Simulation summary

- vacuum-separated ZrO2 (100) slab containing 6 cation planes and constructed from the non-centrosymmetric orthorhombic structure (space group Pca2_1), polar axis c, 1×2 cell, bare, doped with 1 Nb for Zr and 1 N for O per 51 Å² cell, dopants in the middle layers: r²SCAN+rVV10 (remark: not checked against measurements; the doped film is only metastable) shortest d(Nb–N) 1.92 angstrom, average change in bond vectors far from the dopants 0.02 angstrom